Calculations on an ordered monolayer of the thiol C12H26S (R-SH → RS* + ½ H2, R = dodecyl) on Mo(110) (clean surface) (surface density 3.58 molecules per nm², 1 in each cell) with rev-vdW-DF2 (remark: this kind of calculation missed its lab check) yield a film thickness from the topmost atom of the uncoated substrate to the topmost atom of the monolayer, ignoring hydrogen of 12.2 Å.